Relaxed structures from a DFT study of interstitial Mg at the perfect screw dislocation in BN (F-43m)

They can include metastable forms and reference structures, such as a clean host or a free molecule. Learned potentials proposed many of the starting structures, and made any amorphous part.

The host after the guest has left (288 B and 288 N atoms), relaxed in r2SCAN:
576
Lattice="13.5706 -12.5353 1.2763 13.1723 12.5353 -1.2763 0 0 10.2107" pbc="T T T"
N 7.906 5.971 -0.535
B 16.789 4.476 -0.363
N 16.789 6.031 -0.374
B 9.393 6.49 -0.414
B 18.269 6.556 -0.45
N 9.399 8.038 -0.363
N 10.884 3.884 -0.338
N 15.318 3.938 -0.302
B 12.357 4.424 -0.305
N 12.354 5.985 -0.312
B 13.824 6.526 -0.299
N 13.819 8.088 -0.262
B 10.863 8.578 -0.274
B 15.285 8.627 -0.266
B 15.321 2.38 -0.24
N 10.858 10.138 -0.176
N 15.265 10.193 -0.182
B 12.303 10.684 -0.12
B 9.5 0.194 -0.007
B 2.736 0.291 0.04
B 25.082 0.231 0.056
N 8.147 -0.387 0.225
N 2.706 1.858 0.18
B 7.045 0.388 0.251
B 4.159 2.404 0.263
N 4.163 3.959 0.351
B 8.079 -1.859 0.464
N 7.131 1.862 0.524
B 22.033 2.329 0.464
N 22.017 3.896 0.499
B 5.645 4.479 0.478
B 19.999 -3.929 0.679
N 20.51 1.858 0.699
B 7.16 6.513 0.687
B 6.577 -3.898 0.755
N 6.572 -2.337 0.807
B 8.655 2.324 0.809
N 8.65 3.882 0.795
B 19.017 4.476 0.78
N 19.019 6.026 0.773
N 5.091 -4.419 0.856
N 20.074 -2.447 0.852
B 20.429 0.376 0.934
B 17.528 2.408 0.948
N 17.535 3.956 0.889
B 10.138 4.406 0.892
N 10.136 5.963 0.893
B 16.042 6.549 0.934
B 21.473 -1.893 1.007
N 16.07 1.865 1.043
N 13.104 3.91 0.992
B 14.572 4.452 0.976
N 14.57 6.012 0.966
B 11.61 6.501 0.955
N 11.609 8.06 0.999
N 16.036 8.111 0.968
B 13.071 8.603 1.036
B 3.548 -1.802 1.094
N 19.023 -0.182 1.061
N 11.657 1.801 1.065
B 13.114 2.346 1.056
N 13.057 10.168 1.123
B 14.507 10.711 1.146
B 18.997 -1.701 1.166
N 21.51 -0.39 1.164
N 14.648 -0.248 1.232
B 11.706 0.229 1.237
B 16.083 0.305 1.159
N 10.282 -0.317 1.32
N 25.842 -0.282 1.287
N 3.493 -0.229 1.267
B 22.871 0.196 1.344
B 0.54 0.262 1.319
B 4.918 0.328 1.345
N 13.237 -2.365 1.426
N 17.638 -2.295 1.402
B 14.68 -1.817 1.365
N 11.858 -10.729 1.492
B 13.318 -10.189 1.485
B 13.261 -3.93 1.523
B 10.29 -1.876 1.502
N 4.905 1.883 1.537
N 13.303 -8.621 1.557
B 14.773 -8.083 1.561
N 14.768 -6.518 1.58
B 11.802 -6.03 1.62
B 16.244 -5.982 1.606
N 11.796 -4.47 1.585
N 16.234 -4.413 1.567
B 17.715 -3.885 1.599
N 22.795 1.786 1.614
B 10.332 -8.119 1.68
N 10.324 -6.559 1.697
N 8.834 -2.419 1.682
B 6.368 2.411 1.725
N 19.224 -6.508 1.786
B 8.829 -3.949 1.757
N 6.395 3.943 1.806
B 7.335 -5.999 1.932
N 7.333 -4.444 1.944
B 21.265 4.439 1.854
N 20.744 -4.492 2.014
N 19.767 3.943 2.004
B 7.899 4.426 1.994
N 7.906 5.971 2.017
B 19.75 2.407 2.051
B 9.393 6.49 2.138
B 18.269 6.556 2.103
B 22.226 -3.966 2.17
B 4.338 -3.894 2.198
N 9.426 1.776 2.23
N 18.276 1.886 2.206
N 10.884 3.884 2.215
B 12.357 4.424 2.248
B 16.789 4.476 2.19
N 12.354 5.985 2.24
N 16.789 6.031 2.178
N 9.399 8.038 2.189
N 22.238 -2.429 2.284
N 4.317 -2.324 2.285
B 5.782 -1.791 2.252
B 18.261 0.348 2.334
B 10.895 2.317 2.278
B 15.321 2.38 2.313
N 15.318 3.938 2.251
B 13.824 6.526 2.253
N 13.819 8.088 2.291
B 10.863 8.578 2.279
B 15.285 8.627 2.286
B 23.674 -1.882 2.399
N 13.867 1.833 2.36
N 10.858 10.138 2.377
N 15.265 10.193 2.371
B 12.303 10.684 2.433
N 12.462 -0.283 2.546
N 5.692 -0.203 2.544
N 16.835 -0.211 2.456
B 9.5 0.194 2.546
B 13.897 0.266 2.483
B 16.864 -1.776 2.613
N 1.296 -0.255 2.552
N 23.653 -0.312 2.56
B 25.082 0.231 2.609
B 2.736 0.291 2.592
N 14.072 -10.704 2.723
N 15.435 -2.331 2.674
B 12.487 -1.85 2.684
N 2.706 1.858 2.732
B 11.096 -10.213 2.836
B 15.528 -10.161 2.754
N 15.519 -8.596 2.83
N 14.011 -4.442 2.814
B 15.477 -3.904 2.797
N 11.04 -2.396 2.778
N 8.147 -0.387 2.778
B 7.045 0.388 2.804
B 4.159 2.404 2.815
N 11.08 -8.642 2.904
B 12.556 -8.108 2.861
B 16.99 -8.057 2.887
N 12.548 -6.544 2.878
N 16.989 -6.497 2.912
B 14.022 -6.008 2.852
B 11.049 -3.952 2.872
N 4.163 3.959 2.903
B 9.578 -6.031 3.017
B 18.477 -5.972 3.001
N 9.576 -4.483 2.991
N 18.477 -4.407 2.978
B 8.079 -1.859 3.016
B 22.033 2.329 3.017
B 5.645 4.479 3.031
N 8.088 -6.54 3.14
N 7.131 1.862 3.077
N 22.017 3.896 3.051
B 19.999 -3.929 3.232
B 7.16 6.513 3.24
B 6.577 -3.898 3.308
N 20.51 1.858 3.252
N 8.65 3.882 3.347
B 19.017 4.476 3.333
N 19.019 6.026 3.326
N 5.091 -4.419 3.409
N 20.074 -2.447 3.405
N 6.572 -2.337 3.359
B 8.655 2.324 3.362
N 17.535 3.956 3.442
B 10.138 4.406 3.445
N 10.136 5.963 3.445
B 20.43 0.376 3.487
B 17.528 2.408 3.501
N 13.104 3.91 3.544
B 14.572 4.452 3.529
N 14.57 6.012 3.518
B 11.61 6.501 3.508
B 16.042 6.549 3.487
N 16.036 8.111 3.521
B 21.473 -1.893 3.56
B 3.548 -1.802 3.647
N 19.023 -0.182 3.614
N 11.657 1.801 3.618
N 16.07 1.865 3.595
B 13.114 2.346 3.608
N 11.609 8.06 3.551
B 13.071 8.603 3.589
B 18.997 -1.701 3.718
N 21.51 -0.39 3.717
B 16.083 0.305 3.712
N 13.057 10.168 3.675
B 14.507 10.711 3.698
N 25.842 -0.282 3.84
N 3.493 -0.229 3.82
N 14.648 -0.248 3.785
B 11.706 0.229 3.79
B 14.68 -1.817 3.918
N 10.282 -0.317 3.872
B 22.871 0.196 3.897
B 0.54 0.262 3.872
B 4.918 0.328 3.898
N 11.858 -10.729 4.044
B 13.318 -10.189 4.038
N 13.237 -2.365 3.979
N 17.639 -2.295 3.955
N 13.303 -8.621 4.109
B 14.773 -8.083 4.114
N 14.768 -6.518 4.133
N 11.796 -4.47 4.138
N 16.234 -4.413 4.12
B 13.261 -3.93 4.075
B 10.29 -1.876 4.054
N 4.905 1.883 4.09
B 10.332 -8.119 4.233
N 10.324 -6.559 4.249
B 11.802 -6.03 4.173
B 16.244 -5.982 4.158
B 17.715 -3.885 4.152
N 8.834 -2.419 4.235
N 22.795 1.786 4.167
N 19.224 -6.508 4.338
B 8.829 -3.949 4.31
B 6.368 2.411 4.278
N 6.395 3.943 4.359
B 21.265 4.439 4.407
B 7.335 -5.999 4.485
N 7.333 -4.444 4.496
B 7.899 4.426 4.546
N 20.744 -4.492 4.567
B 19.75 2.407 4.604
N 19.767 3.943 4.557
N 7.906 5.971 4.57
B 22.226 -3.966 4.723
B 16.789 4.476 4.742
N 16.789 6.031 4.731
B 9.393 6.49 4.691
B 18.269 6.556 4.655
N 9.399 8.038 4.742
B 4.338 -3.894 4.751
N 22.238 -2.429 4.837
N 4.317 -2.324 4.837
B 5.782 -1.791 4.805
N 9.426 1.776 4.783
N 18.276 1.886 4.758
B 10.895 2.317 4.831
N 10.884 3.884 4.767
N 15.318 3.938 4.804
B 12.357 4.424 4.801
N 12.354 5.985 4.793
B 13.824 6.526 4.806
N 13.819 8.088 4.843
B 10.863 8.578 4.832
B 15.285 8.627 4.839
B 18.261 0.348 4.886
N 13.867 1.833 4.913
B 15.321 2.38 4.865
N 10.858 10.138 4.93
N 15.265 10.193 4.924
B 23.674 -1.882 4.952
N 16.835 -0.211 5.009
B 13.897 0.266 5.036
B 12.303 10.684 4.985
N 1.296 -0.255 5.105
N 12.462 -0.283 5.099
N 23.653 -0.312 5.113
N 5.692 -0.203 5.097
B 9.5 0.194 5.098
B 2.736 0.291 5.145
N 15.435 -2.331 5.227
B 12.487 -1.85 5.237
B 16.864 -1.776 5.166
B 25.082 0.231 5.161
N 14.072 -10.704 5.275
B 15.528 -10.161 5.307
B 15.477 -3.904 5.349
N 11.04 -2.396 5.331
N 8.147 -0.387 5.331
N 2.706 1.858 5.285
B 11.096 -10.213 5.388
N 15.519 -8.596 5.383
B 12.556 -8.108 5.414
B 16.99 -8.057 5.44
N 12.548 -6.544 5.431
B 14.022 -6.008 5.404
N 14.011 -4.442 5.367
B 11.049 -3.952 5.424
B 7.045 0.388 5.357
B 4.159 2.404 5.368
N 11.08 -8.642 5.457
N 16.989 -6.497 5.465
N 9.576 -4.483 5.543
N 18.477 -4.407 5.53
N 4.163 3.959 5.456
B 9.578 -6.031 5.569
B 18.477 -5.972 5.553
B 8.079 -1.859 5.569
N 7.131 1.862 5.63
B 22.033 2.329 5.57
N 22.017 3.896 5.604
B 5.645 4.479 5.584
N 8.088 -6.54 5.693
B 19.998 -3.929 5.785
N 20.51 1.858 5.805
B 7.16 6.513 5.793
B 6.577 -3.898 5.861
N 6.572 -2.337 5.912
B 8.655 2.324 5.915
N 8.65 3.882 5.9
B 19.017 4.476 5.885
N 19.019 6.026 5.878
N 5.091 -4.419 5.962
N 20.074 -2.447 5.958
B 20.43 0.376 6.04
N 17.535 3.956 5.994
B 10.138 4.406 5.998
N 10.136 5.963 5.998
B 16.042 6.549 6.039
B 21.473 -1.893 6.112
N 16.07 1.865 6.148
B 17.528 2.408 6.054
N 13.104 3.91 6.097
B 14.572 4.452 6.082
N 14.57 6.012 6.071
B 11.61 6.501 6.061
N 11.609 8.06 6.104
N 16.036 8.111 6.073
B 13.071 8.603 6.142
B 3.548 -1.802 6.2
N 19.023 -0.182 6.166
N 11.657 1.801 6.17
B 13.114 2.346 6.161
N 13.057 10.168 6.228
B 18.997 -1.701 6.271
N 21.51 -0.39 6.269
N 14.648 -0.248 6.338
B 11.706 0.229 6.343
B 16.083 0.305 6.265
B 14.507 10.711 6.251
N 10.282 -0.317 6.425
N 25.842 -0.282 6.392
N 3.493 -0.229 6.372
B 22.871 0.196 6.449
B 0.54 0.262 6.425
N 13.237 -2.365 6.531
N 17.638 -2.295 6.507
B 14.68 -1.817 6.471
B 4.918 0.328 6.45
N 11.858 -10.729 6.597
B 13.318 -10.189 6.591
B 13.261 -3.93 6.628
B 10.29 -1.876 6.607
N 4.905 1.883 6.643
N 13.303 -8.621 6.662
B 14.773 -8.083 6.666
N 14.768 -6.518 6.686
B 11.802 -6.03 6.726
B 16.244 -5.982 6.711
N 11.796 -4.47 6.69
N 16.234 -4.413 6.672
B 17.715 -3.885 6.705
N 22.795 1.786 6.72
B 10.332 -8.119 6.786
N 10.324 -6.559 6.802
N 8.834 -2.419 6.788
B 6.368 2.411 6.83
N 19.224 -6.508 6.891
B 8.829 -3.949 6.863
N 6.395 3.943 6.911
B 7.335 -5.999 7.037
N 7.333 -4.444 7.049
B 21.265 4.439 6.96
N 20.744 -4.492 7.12
N 19.767 3.943 7.109
B 7.899 4.426 7.099
N 7.906 5.971 7.123
B 19.75 2.407 7.156
B 9.393 6.49 7.244
B 18.269 6.556 7.208
B 22.226 -3.966 7.276
B 4.338 -3.894 7.304
N 9.426 1.776 7.335
N 18.276 1.886 7.311
N 10.884 3.884 7.32
B 16.789 4.476 7.295
N 12.354 5.985 7.346
N 16.789 6.031 7.284
N 9.399 8.038 7.295
N 22.238 -2.429 7.389
N 4.317 -2.324 7.39
B 5.782 -1.791 7.357
B 18.262 0.348 7.439
B 10.895 2.317 7.383
B 15.321 2.38 7.418
N 15.318 3.938 7.356
B 12.357 4.424 7.353
B 13.824 6.526 7.359
N 13.819 8.088 7.396
B 10.863 8.578 7.384
B 15.285 8.627 7.392
B 23.674 -1.882 7.504
N 13.867 1.833 7.466
N 10.858 10.138 7.483
N 15.265 10.193 7.476
B 12.303 10.684 7.538
N 5.692 -0.203 7.649
N 16.835 -0.211 7.561
B 13.897 0.266 7.589
B 16.864 -1.776 7.718
N 1.296 -0.255 7.657
N 12.462 -0.283 7.651
N 23.653 -0.312 7.665
B 9.5 0.194 7.651
B 25.082 0.231 7.714
B 2.736 0.291 7.698
N 14.072 -10.704 7.828
N 15.435 -2.331 7.78
B 12.487 -1.85 7.79
N 2.706 1.858 7.838
B 11.096 -10.213 7.941
B 15.528 -10.161 7.859
N 15.519 -8.596 7.936
N 14.011 -4.442 7.919
B 15.477 -3.904 7.902
N 11.04 -2.396 7.884
N 8.147 -0.387 7.883
B 7.045 0.388 7.909
B 4.159 2.404 7.921
N 11.08 -8.642 8.01
B 12.556 -8.108 7.967
B 16.99 -8.057 7.993
N 12.548 -6.544 7.984
N 16.989 -6.497 8.018
B 14.022 -6.008 7.957
B 11.049 -3.952 7.977
N 4.163 3.959 8.009
B 9.578 -6.031 8.122
B 18.477 -5.972 8.106
N 9.576 -4.483 8.096
N 18.477 -4.407 8.083
B 8.079 -1.859 8.122
B 22.033 2.329 8.122
B 5.645 4.479 8.136
N 8.088 -6.54 8.246
N 7.131 1.862 8.182
N 22.017 3.896 8.157
B 19.998 -3.929 8.337
B 7.16 6.513 8.345
B 6.577 -3.898 8.413
N 20.51 1.858 8.357
B 19.017 4.476 8.438
N 19.019 6.026 8.431
N 5.091 -4.419 8.514
N 20.074 -2.447 8.51
N 6.572 -2.337 8.465
B 8.655 2.324 8.467
N 8.65 3.882 8.453
N 17.535 3.956 8.547
B 20.43 0.376 8.593
B 17.528 2.408 8.606
N 13.104 3.91 8.65
B 10.138 4.406 8.55
B 14.572 4.452 8.634
N 10.136 5.963 8.551
N 14.57 6.012 8.624
B 11.61 6.501 8.613
B 16.042 6.549 8.592
N 16.036 8.111 8.626
B 21.473 -1.893 8.665
N 19.023 -0.182 8.719
N 11.657 1.801 8.723
N 16.07 1.865 8.701
B 13.114 2.346 8.714
N 11.609 8.06 8.657
B 13.071 8.603 8.694
B 3.548 -1.802 8.752
B 18.997 -1.701 8.823
N 21.51 -0.39 8.822
B 16.083 0.305 8.817
N 13.057 10.168 8.781
B 14.507 10.711 8.804
N 25.842 -0.282 8.945
N 3.493 -0.229 8.925
N 14.648 -0.248 8.89
B 11.706 0.229 8.895
B 14.68 -1.817 9.023
N 10.282 -0.317 8.977
B 22.871 0.196 9.002
B 0.54 0.262 8.977
B 4.918 0.328 9.003
N 11.858 -10.729 9.15
B 13.318 -10.189 9.143
N 13.237 -2.365 9.084
N 17.638 -2.295 9.06
N 13.303 -8.621 9.215
B 14.773 -8.083 9.219
N 14.768 -6.518 9.238
N 11.796 -4.47 9.243
N 16.234 -4.413 9.225
B 13.261 -3.93 9.181
B 10.29 -1.876 9.16
N 4.905 1.883 9.195
B 10.332 -8.119 9.339
B 11.802 -6.03 9.278
B 16.244 -5.982 9.264
B 17.715 -3.885 9.257
N 8.834 -2.419 9.34
N 22.795 1.786 9.272
N 10.324 -6.559 9.355
N 19.224 -6.508 9.444
B 8.829 -3.949 9.415
B 6.368 2.411 9.383
N 6.395 3.943 9.464
B 21.265 4.439 9.512
B 7.335 -5.999 9.59
N 7.333 -4.444 9.601
N 20.744 -4.492 9.673
B 19.75 2.407 9.709
N 19.767 3.943 9.662
B 7.899 4.426 9.652
B 22.226 -3.966 9.828
B 4.338 -3.894 9.856
N 22.238 -2.429 9.942
N 4.317 -2.324 9.943
B 5.782 -1.791 9.91
N 9.426 1.776 9.888
N 18.276 1.886 9.864
B 10.895 2.317 9.936
B 18.261 0.348 9.992
N 13.867 1.833 10.018
B 23.674 -1.882 10.057
N 16.835 -0.211 10.114
B 13.897 0.266 10.141
N 1.296 -0.255 10.21
N 12.462 -0.283 10.204
N 23.653 -0.312 10.218
N 5.692 -0.203 10.202
N 15.435 -2.331 10.332
B 12.487 -1.85 10.343
B 16.864 -1.776 10.271
N 14.072 -10.704 10.381
B 15.528 -10.161 10.412
N 11.04 -2.396 10.436
B 11.096 -10.213 10.494
N 15.519 -8.596 10.488
B 12.556 -8.108 10.519
B 16.99 -8.057 10.545
N 12.548 -6.544 10.536
B 14.022 -6.008 10.51
N 14.011 -4.442 10.472
B 11.049 -3.952 10.53
B 15.477 -3.904 10.455
N 11.08 -8.642 10.562
N 16.989 -6.497 10.57
N 9.576 -4.483 10.649
N 18.477 -4.407 10.636
B 9.578 -6.031 10.675
B 18.477 -5.972 10.659
N 8.088 -6.54 10.798
